First-principles data

Ni2NaIO6 (space group R3) was studied in r²SCAN+U, where its cell volume per atom equals 11 Å^3/atom.
radium yttrium indium oxide (RaYInO4) (space group Pca21) was studied in MPB, on r²SCAN with the gap of HSE06, where its minimum pitch between two waveguides at 450 nm equals 782 nm.